- CuHf2N (Cmcm): r2SCAN meta-GGA field gradient Vzz (Cu) 4.97 ×10²¹ V/m², field gradient's asymmetry (Cu) 0.25, quadrupole coupling size (Cu) 26.4 MHz, highest NQR line (Cu) 13.3 MHz, field gradient Vzz (N) -0.98 ×10²¹ V/m², field gradient's asymmetry (N) 0.61
- Pd7HfSb2 (I4/mmm): r2SCAN meta-GGA field gradient Vzz (Hf) -2.82 ×10²¹ V/m², field gradient's asymmetry (Hf) 0.00, quadrupole coupling size (Hf) 230 MHz, highest NQR line (Hf) 49.3 MHz, field gradient Vzz (Sb) -6.05 ×10²¹ V/m², field gradient's asymmetry (Sb) 0.00
- Pd4SrBaGe2 (P-6m2): r2SCAN meta-GGA field gradient Vzz (Ba) -17.6 ×10²¹ V/m², field gradient's asymmetry (Ba) 0.00, quadrupole coupling size (Ba) 100 MHz, highest NQR line (Ba) 50.1 MHz, field gradient Vzz (Sr) -7.03 ×10²¹ V/m², field gradient's asymmetry (Sr) 0.00
- VCsPS5 (P-1): r2SCAN+rVV10 field gradient Vzz (Cs) -5.16 ×10²¹ V/m², field gradient's asymmetry (Cs) 0.97, quadrupole coupling size (Cs) 0.428 MHz, highest NQR line (Cs) 0.082 MHz, field gradient Vzz (V) -4.58 ×10²¹ V/m², field gradient's asymmetry (V) 0.11
- CsAg2LaCl6 (C2/c): r2SCAN+rVV10 field gradient Vzz (La) 9.32 ×10²¹ V/m², field gradient's asymmetry (La) 0.94, quadrupole coupling size (La) 46.4 MHz, highest NQR line (La) 9.01 MHz
- PuBiRb2S4 (P2/m): r2SCAN+rVV10 field gradient Vzz (Bi) 5.39 ×10²¹ V/m², field gradient's asymmetry (Bi) 0.78, quadrupole coupling size (Bi) 55.0 MHz, highest NQR line (Bi) 8.70 MHz
- NaSi2O4(OH)·H2O (Fdd2): r2SCAN meta-GGA field gradient Vzz (Na) -0.90 ×10²¹ V/m², field gradient's asymmetry (Na) 0.13, quadrupole coupling size (Na) 2.25 MHz, highest NQR line (Na) 1.13 MHz
- Mg2Zn3Sn (P63/mmc): r2SCAN meta-GGA field gradient Vzz (Mg) 0.52 ×10²¹ V/m², field gradient's asymmetry (Mg) 0.00, quadrupole coupling size (Mg) 2.51 MHz, highest NQR line (Mg) 0.753 MHz, field gradient Vzz (Zn) 7.60 ×10²¹ V/m², field gradient's asymmetry (Zn) 0.21